First-principles data

CuHfTiBi₃ [Pmm2] was studied in PBEsol, where its lattice constant a equals 3.875 Å, its lattice constant b equals 3.990 Å, its lattice constant c equals 8.495 Å, its density equals 11.59 g/cm³, its mean distance to the nearest neighbour equals 2.884 Å and its shortest distance from Ti to its first shell of neighbours equals 2.877 Å.
Zr₂Mn₃Si [Ama2] was studied in PBE, where its lattice constant a equals 8.111 Å, its lattice constant b equals 8.713 Å and its lattice constant c equals 4.955 Å.
Sb₂MnFeO₆ [R3] was studied in PBEsol (remark: not the ground state), where its lattice constant a equals 5.481 Å, its lattice constant c equals 13.71 Å, its density equals 6.287 g/cm³ and its mean distance to the nearest neighbour equals 1.970 Å.
Within PBE+U, Cu₂NiO₂F [P3̄m1] is found to have a lattice constant a of 3.019 Å and a lattice constant c of 15.65 Å.
Within r2SCAN, MgHfHg₆ [P6̄m2] (-2.25% uniaxial strain along [0001]) is found to have a lattice constant a of 6.491 Å, a lattice constant c of 4.700 Å, a density of 13.62 g/cm³, a mean distance to the nearest neighbour of 2.976 Å, a shortest distance from Hg to its first shell of neighbours of 2.972 Å and a longest distance from Hg to its first shell of neighbours of 3.340 Å.
TaZrGe2 [Cmmm] (at 5 GPa) was studied in r2SCAN, where its lattice constant a equals 3.752 Å, its lattice constant b equals 4.830 Å, its lattice constant c equals 7.625 Å, its density equals 10.03 g/cm³, its mean distance to the nearest neighbour equals 2.653 Å and its mean distance from the Ta site to its 4 nearest neighbours equals 2.632 Å.
Within PBE, PtNiSi₂ [Pmc2₁] is found to have a lattice constant a of 3.472 Å, a lattice constant b of 5.862 Å, a lattice constant c of 5.410 Å, a density of 9.349 g/cm³, a mean distance to the nearest neighbour of 2.339 Å and a shortest distance from Pt to its first shell of neighbours of 2.398 Å.
RuPtNi₂Ge₄ [Pm] (-1.2% biaxial strain in the (001) plane) was studied in PBEsol, where its lattice constant a equals 5.305 Å, its lattice constant b equals 3.503 Å, its lattice constant c equals 6.166 Å, its density equals 10.20 g/cm³, its mean distance to the nearest neighbour equals 2.402 Å and its shortest distance from Ni to its first shell of neighbours equals 2.404 Å.